When HfSn2Se6 [C2/m] is calculated with PBE+D3(BJ), the unit-cell edge length a is 13.98 Å, the cell length b is 3.797 Å, the length of lattice vector c is 8.848 Å, the ρ is 6.465 g/cm3, the mean nearest-neighbor separation is 2.698 Å and the interaxial angle β in the conventional cell is 103.3 degrees.
We ran r2SCAN+rVV10 on antimony at the tellurium position (site 4 of 4) in ReMo3Te8 [Pmm2, No. 25] (x_Sb = 12.5%) and found that its unit-cell edge length a is 3.585 Å, its cell length b is 13.64 Å, its length of lattice vector c is 6.114 Å, its mean dopant–neighbour distance over the 3 closest atoms is 2.736 Å and its relative variation of the volume per atom is -2.702 %.
We ran r2SCAN+D3(BJ) on Bi2Sb2SeTe5 [P1, No. 1] and found that its unit-cell edge length a is 4.304 Å, its cell length b is 7.459 Å and its length of lattice vector c is 10.56 Å.
We ran GGA-PBEsol on K2ClI [P4/mmm, No. 123] and found that its unit-cell edge length a is 4.737 Å, its length of lattice vector c is 6.699 Å, its ρ is 2.657 g/cm3, its mean nearest-neighbor separation is 3.349 Å and its K–neighbour distance averaged over the 6 closest atoms is 3.350 Å.
When selenium at the phosphorus position (site 5 of 5) in AlGaIn3P5 [Imm2, No. 44] (x_Se = 10%) is calculated with r²SCAN, the unit-cell edge length a is 4.052 Å, the cell length b is 4.082 Å, the length of lattice vector c is 28.93 Å, the mean dopant–neighbour distance over the 4 closest atoms is 2.647 Å and the relative variation of the volume per atom is 2.060 %.
When fcc cobalt is calculated with GGA-PBEsol, the unit-cell edge length a is 3.463 Å, the ρ is 9.429 g/cm3, the mean nearest-neighbor separation is 2.448 Å and the minimum interatomic distance is 2.448 Å. When it is measured, a = 3.54 Å (fcc, 300 K) and the density is 8.8 g/cm³ (fcc, 298 K).
We ran PBE+D3(BJ) on selenium [P3121, No. 152] and found that its unit-cell edge length a is 4.059 Å and its length of lattice vector c is 5.130 Å. Measurements on it find a = 4.36 Å (hexagonal, 298 K).
We ran GGA-PBE on SnGeO4 [Pmn21, No. 31] and found that its unit-cell edge length a is 3.093 Å, its cell length b is 9.343 Å, its length of lattice vector c is 4.633 Å, its ρ is 6.335 g/cm3, its mean nearest-neighbor separation is 1.963 Å and its minimum interatomic distance is 1.911 Å.
We ran rev-vdW-DF2 on SnGe3SSe3 [R3m] and found that its unit-cell edge length a is 3.986 Å, its length of lattice vector c is 40.84 Å, its ρ is 5.368 g/cm3, its mean nearest-neighbor separation is 2.709 Å and its average layer-to-layer distance is 13.61 Å.
When cadmium at the tin position (site 2 of 2) in Sn2Zn3Ag3 [Pmm2, No. 25] (1/8 substitution) is calculated with r²SCAN, the unit-cell edge length a is 4.453 Å, the cell length b is 5.984 Å, the length of lattice vector c is 5.573 Å, the mean dopant–neighbour distance over the 12 closest atoms is 2.978 Å and the relative variation of the volume per atom is -0.509 %.
When phosphorus at the boron position (site 3 of 4) in CoFe3B4 [Pm, No. 6] (x_P = 12.5%) is calculated with GGA-PBE, the unit-cell edge length a is 3.994 Å, the cell length b is 3.054 Å, the length of lattice vector c is 5.420 Å, the mean dopant–neighbour distance over the 2 closest atoms is 1.987 Å and the relative variation of the volume per atom is 4.417 %.
When GaInSe2 [R3m, No. 160] is calculated with PBE+D3(BJ), the unit-cell edge length a is 3.897 Å, the length of lattice vector c is 24.46 Å, the ρ is 5.303 g/cm3, the mean nearest-neighbor separation is 2.572 Å and the average layer-to-layer distance is 8.154 Å.